initially unpassivated, dimerized silicon (100) in the buckled p(2×2) structure, after taking up 5.1 HBr per nm² by adsorption, 1.18 nm² cell by r2SCAN+rVV10 (remark: a rebuilt layer, which a real surface needn't reach; from a provisional projection) => mean ICOHP in the starting surface of the silicon–silicon back bonds that remain intact, surface Si subsequently bonded to 1 added Br -5.59 eV, post-modification mean ICOHP of surviving Si-Si back bonds at surface Si bonded to 1 added Br -5.30 eV